{"compound": "cubic LiLuNiGe", "space_group": "F-43m", "method": "HLE16", "remark": "doubtful: the gap is so narrow that the bands may be inverted", "hole mass (harmonic mean over directions) [m_e]": 0.206}
{"compound": "triclinic Ga2Al2Te3Se3", "space_group": "P1", "method": "PBEsol", "remark": "doubtful", "hole mass (harmonic mean over directions) [m_e]": 0.496}
{"compound": "Sr2SnSbP", "space_group": "Cm", "method": "r²SCAN", "hole mass (harmonic mean over directions) [m_e]": 0.273, "energy of mixing from Sr2SnSb2 and Sr2SnP2 in the Cmc21 structure [meV/atom]": 28.42}
{"compound": "monoclinic SnGeSeTe", "space_group": "Pm", "method": "r²SCAN+rVV10", "hole mass (harmonic mean over directions) [m_e]": 0.244}
{"compound": "monoclinic Y3GaAl3N7", "space_group": "Cm", "method": "optPBE-vdW", "remark": "doubtful", "hole mass (harmonic mean over directions) [m_e]": 3.081}
{"compound": "trigonal Ba3SrZn3F14", "space_group": "P31m", "method": "PBEsol", "remark": "doubtful", "hole mass (harmonic mean over directions) [m_e]": 9.215}
{"compound": "cubic Cs2LiFeCl6", "space_group": "Fm-3m", "method": "r²SCAN+rVV10", "remark": "not the ground state; doubtful", "hole mass (harmonic mean over directions) [m_e]": 1.245}
{"compound": "orthorhombic Ca2MgPAs", "space_group": "Cmc21", "method": "vdW-DF", "hole mass (harmonic mean over directions) [m_e]": 0.709}
{"compound": "Hg2MgCd5Te8", "space_group": "Pm", "method": "r²SCAN", "hole mass (harmonic mean over directions) [m_e]": 0.150, "energy of mixing from HgCd3Te4 and HgMg3Te4 in the R3m structure [meV/atom]": 0.647}
{"compound": "triclinic Ca3MgNb2N6", "space_group": "P1", "method": "MS1", "remark": "doubtful: this method may have relaxed the cell to another structure than the given one", "hole mass (harmonic mean over directions) [m_e]": 1.032}
{"compound": "W3MoS8", "space_group": "Pm", "system": "sheet, 2 layers", "method": "r²SCAN+D3(BJ)", "hole mass (harmonic mean over directions) [m_e]": 0.959}
{"compound": "orthorhombic TaO2I", "space_group": "Cmcm", "system": "free-standing 2D crystal, 1 layer thick", "method": "LDA", "hole mass (harmonic mean over directions) [m_e]": 0.591}
{"compound": "tetragonal Rb4HfTe4", "space_group": "I-42m", "method": "PBEsol", "remark": "doubtful", "hole mass (harmonic mean over directions) [m_e]": 3.362}
{"compound": "monoclinic Zn4Si3GeO12", "space_group": "Cm", "method": "PBEsol", "remark": "doubtful", "hole mass (harmonic mean over directions) [m_e]": 3.766}
{"compound": "monoclinic Al3Ga2N3As2", "space_group": "C2", "method": "r²SCAN", "hole mass (harmonic mean over directions) [m_e]": 2.048, "energy of mixing from Ga5N3As2 and Al5N3As2 in the C2 structure [meV/atom]": 35.80}
{"compound": "Cd4SSe2Te", "space_group": "I-42m", "method": "r²SCAN", "hole mass (harmonic mean over directions) [m_e]": 0.266}
{"compound": "monoclinic MgAl2GeO6", "space_group": "C2/c", "method": "TASK", "hole mass (harmonic mean over directions) [m_e]": 1.934}
{"compound": "orthorhombic HfNAt", "space_group": "Pmmn", "system": "free-standing 2D crystal, 2 ML", "method": "SCAN+rVV10", "hole mass (harmonic mean over directions) [m_e]": 0.214}
{"compound": "tetragonal Th2NBiO", "space_group": "I-4m2", "method": "r²SCAN", "hole mass (harmonic mean over directions) [m_e]": 0.285}
{"compound": "monoclinic MgPb6S7", "space_group": "C2/m", "method": "PBEsol", "hole mass (harmonic mean over directions) [m_e]": 0.258, "shear modulus (Hill average) [GPa]": 30.36, "Young's modulus (Hill average) [GPa]": 77.43, "Poisson's ratio (Hill average)": 0.275, "longitudinal speed of sound in a polycrystal [km/s]": 3.696}
{"compound": "Li2ScSbS4", "space_group": "P2/m", "method": "LDA (VWN)", "hole mass (harmonic mean over directions) [m_e]": 0.280}
{"compound": "orthorhombic Be2Zn3SSe4", "space_group": "Imm2", "method": "r²SCAN", "hole mass (harmonic mean over directions) [m_e]": 0.407}
{"compound": "Rb2MgHF3", "space_group": "Immm", "method": "MS0", "hole mass (harmonic mean over directions) [m_e]": 2.336}
{"compound": "monoclinic BiSb3TeS5", "space_group": "Pm", "method": "PBEsol", "hole mass (harmonic mean over directions) [m_e]": 0.986, "energy of mixing from BiSb3S6 and BiSb3Te6 in the P21/m structure [meV/atom]": 25.65}